DFT results

Within DFT (r2SCAN), an In atom (bonded to 5 O; 3.66 Å from the defect) at interstitial H (charge +1; as a hydroxyl; nearest metals Zn at 2.3 Å, Ga at 2.4 Å, Zn at 2.4 Å, In at 2.6 Å and Zn at 2.7 Å) in amorphous phase of InGaZnO₄ (3 K/ps quench) (remark: such values missed their lab check, which had only other elements; a learned potential made the glass) is found to have a quadrupole coupling C_Q of ¹¹⁵In of 303 MHz and a field-gradient asymmetry η of 0.50.

An In atom (bonded to 6 O at 2.08 to 2.32 Å) in a-InGaZnO (In:Ga:Zn = 3:1:2) (non-defective cell, melt-quench realization 4) was studied in LAK on r2SCAN geometries (remark: such values missed their lab check, which had only other elements; a learned potential made the glass), where its quadrupole coupling C_Q of ¹¹⁵In equals -149 MHz.

An In atom (bonded to 5 O at 2.08 to 2.29 Å) in amorphous In2O3 (defect-free, quenched sample 1) was studied in LAK on r2SCAN geometries (remark: such values missed their lab check, which had only other elements; a learned potential made the glass; the sign means little, as η is near 1), where its quadrupole coupling C_Q of ¹¹⁵In equals -109 MHz.

An In atom (with a share of the trapped electrons; neighbours O at 2.15, 2.18, 2.19, 2.22 and 2.33 Å; nearest metal Ga at 3.06 Å; 2.11 Å from the defect) at an O vacancy (charge 0; the missing O was bonded to 2 In and 2 Zn; nearest metals Zn at 1.6 Å, Zn at 1.9 Å, In at 2.1 Å, In at 2.5 Å and Ga at 3.4 Å) in a-InGaZnO (In:Ga:Zn = 2:1:1) was studied in HSE06 on r2SCAN geometries (remark: such values missed their lab check, which had only other elements; a learned potential made the glass; the sign means little, as η is near 1), where its quadrupole coupling C_Q of ¹¹⁵In equals 189 MHz and its field-gradient asymmetry η equals 0.94.